Computed values

ωB97X-D3(BJ) predicts that the transition state of the gas-phase reaction MoH2Cp2 + cyclo[OSiH2OSiH2OSiH2OSiH2] → MoH(OSiH2OSiH2OSiH2OSiH3)Cp2 (singlet path; second reactant: a molecular model of a siloxane ring of four Si; surface modeled: silica) has a breaking molybdenum–hydrogen bond distance of 2.31 angstrom, a Mayer bond order (MBO) of the Mo–H bond being broken of 0.23, a breaking silicon–oxygen bond distance of 1.74 angstrom, a Mayer bond order (MBO) of the Si–O bond being broken of 0.75, a length of the forming Mo–O bond of 2.58 angstrom and a Mayer bond order (MBO) of the Mo–O bond being formed of 0.17.
PBE0-D3(BJ) predicts that gaseous MoHCl3(PMe3)2 has a central-atom-to-ligand Mo-H distance of 1.676 angstrom, a shortest center-to-ligand Mo-Cl distance of 2.364 angstrom, a r$_{max}$(Mo–Cl), central atom to ligand of 2.387 angstrom, a shortest center-to-ligand Mo-P distance of 2.433 angstrom, a r$_{max}$(Mo–P), central atom to ligand of 2.490 angstrom and an IAO charge on the central Mo of 0.77 e.
ωB97X-D3(BJ) gives the homogeneous gas reaction in which MoI$_4$ and Si$_2$H$_6$ swap ligands to yield MoHI$_3$ and SiH$_3$SiH$_2$I a d(Mo–H) of the new bond in the first product of 1.65 angstrom, a Mayer bond order of the first product's new molybdenum–hydrogen bond of 0.97, a partial atomic charge (Hirshfeld) on Mo in product 1 of 0.36 e, a Si-I distance (new bond, second product) of 2.43 angstrom, a Mayer's bond order for the new silicon-iodine bond in the second-listed product of 1.12 and a partial atomic charge (Hirshfeld) of the reaction-center Si in product 2 of 0.19 e.
ωB97X-D3(BJ) gives the gas-phase reaction MoH2Cp2 + Si(NH2)3 → MoHCp2 + SiH(NH2)3 (second reactant: a molecular model of a K centre, which is a threefold Si with an unpaired electron; surface modeled: silicon nitride) an internuclear separation of the reacting Mo–H bond in the first reactant of 1.67 angstrom, a Mayer bond order (MBO) of the reactive Mo–H bond in the first reactant of 0.84 and a Hirshfeld stockholder charge of the first reactant's molybdenum atom of 0.35 e.